DFT results

A surface Y atom (bonded to 5 O, and to O of the adsorbate; 1.0 Å below the adsorbate-free surface's top heavy atom) beside intact adsorbed MoO2Cl2 on clean bixbyite Y2O3(111) surface (coverage 0.52 per nm²) was studied in r2SCAN+rVV10 (remark: partly dissociated, with a bond stretched by over 18%; at best metastable, as a reacted form is lower), where its minimum Y–O bond length equals 2.14 Å, its longest Y–O bond equals 2.51 Å and its surface–adsorbate Y–O bond length equals 2.38 Å.